{"formula": "Hf₂ZrSi₃N₈", "sg": "P1, triclinic", "xc": "DFT (PBEsol)", "electron band mass [m₀]": 1.04}